Calculated properties

## Al₃Pt₂Sr₂ (space group No. 12), (100)-oriented surface, thickness t = 4.9 Å
SOGGA results
calculated bandgap energy: 0.00 eV

## Ir₂Ta (space group No. 65), (010)-oriented surface, thickness t = 6.0 Å
DFT (r2SCAN) results
calculated bandgap energy: 0.00 eV

## CuY₂Mg₃ (space group No. 194)
r2SCAN+SOC results
calculated bandgap energy: 0.00 eV

## SnPtSe, slab cut parallel to the (100) plane, approximately 9 Å thick, with Ge on the outermost Sn sites
DFT (LDA) results
remark: doubtful: the gap is so narrow that the bands may be crossed or inverted
calculated bandgap energy: 0.03 eV

## Sn₃CdSe₄ (space group No. 166)
hybrid DFT (HSE06) results
calculated bandgap energy: 0.00 eV

## Hf₃N₄ (space group No. 166), (112̄0)-oriented surface, thickness t = 6.8 Å
HSE12 results
calculated bandgap energy: 2.52 eV
measured: bulk Hf3N4 (cubic Th3P4 type, I-43d): band gap = 1.8 eV (nearly direct; spectroscopy combined with theory, soft X-ray spectroscopy)

## TlKCl₄ (space group No. 88)
HSE12s results
calculated bandgap energy: 4.00 eV

## Rh₂Ir₇ (space group No. 162)
hybrid DFT (HSE06) results
calculated bandgap energy: 0.00 eV